Simulation summary

Within mBJ, NaAlI4 (sodium tetraiodoaluminate) (Pnma, orthorhombic) is found to have a calculated largest spacing between adjacent energy levels near the Fermi level of 4.432 eV and a calculated energy separation between the highest filled and lowest empty states of 4.432 eV.
Within DFT-PBEsol, aluminum incorporated on the tin sublattice in ordered Sn0.5Ge0.25Si0.25O2 (C2, monoclinic) (1 in 4) is found to have a lattice parameter a of 7.232 Å, a cell parameter along the b axis of 7.309 Å, a c-axis lattice parameter of 7.466 Å, an avg. dopant–NN distance (4 neighbors) of 1.754 Å and a relative variation of the volume per atom of 4.109 %.
Within DFT-r2SCAN, the B27 titanium monosilicide(100) surface (13.1 Å film) is found to have a calculated electronic band gap of 0.0 eV. When bulk TiSi (Pnma) is measured, the band gap is 0 eV (metallic, no gap).
The (11-20) surface of Sr2PH (P3m1) (8.8 Å film) was studied in DFT-PBEsol, where its slab thickness between the outermost nuclei equals 6.683 Å and its smallest interatomic separation equals 2.434 Å.
A (11-20) thin film of CrNbC2 (about 7 Å thick (on the ordered crystal's own axes), with Al for the outermost Cr) was studied in DFT-PBE (remark: doubtful), where its electronic DOS in a window of about ±0.2 eV centered on the Fermi energy equals 0.495 states/eV per atom.
A neutral vacant oxygen site (site 1 of 2) in KBa2Nb3O9 (P-3m1, trigonal) (30-atom cell) was studied in DFT-PBEsol, where its electronic DOS in a window of about ±0.4 eV centered on the Fermi energy equals 0.305 states/eV per atom.
A 2D form of ordered As2Se0.5S2.5 was studied in DFT-PBEsol, where its ionisation energy equals 5.7 eV.
The (110) surface of MgZnTe2 (Pmc21) (3.9 Å film) was studied in DFT-PBE, where its calculated electronic band gap equals 2.4 eV.
Within DFT-PBE, InGaAsSb (R3m) is found to have a lattice parameter a of 4.385 Å, a c-axis lattice parameter of 21.67 Å, a theoretical density of 5.264 g/cm3, a mean nearest-neighbour distance of 2.654 Å and a smallest interatomic separation of 2.629 Å.
Within PET-OMat-S (machine-learned potential), the (10-10) surface of δ-Ni2Al3 (P-3m1) (10.5 Å film) is found to have a specific surface energy of 2.2 J/m2.
Within LAK, ordered GaSb0.5As0.25P0.25 (P-42m, tetragonal) is found to have a calculated electronic band gap of 0.4 eV.
Neutral phosphorus on the gallium site (next to 3 As and 1 P) in Ga3P2As (P3m1, trigonal) (24-atom cell, from the pure elements) was studied in revPBE (remark: doubtful: it includes the strain energy of another functional's geometry), where its E_form equals 2.4 eV.